Calculated properties

- NbO₅V in P2₁/m, monoclinic: rVV10 K0 58 GPa
- As4Te5 in P21/m: HSE06+D3(BJ) V/N 29.9 Å^3/atom